Calculated properties

* amorphous GaZnO_x (Ga/Zn = 5/1), O atom (bonded to 3 Ga; 3.58 Å from the defect) at an O vacancy holding one H (charge +1; as H on metal; the missing O was bonded to 3 Ga; nearest metals Ga at 1.6 Å, Ga at 1.9 Å, Ga at 3.0 Å, Ga at 3.2 Å and Ga at 3.6 Å): LAK on r2SCAN geometries (remark: such values missed their lab check; a learned potential made the glass; includes a lasting rearrangement of the glass; the sign means little, as η is near 1) ¹⁷O QCC (C_Q) 4.68 MHz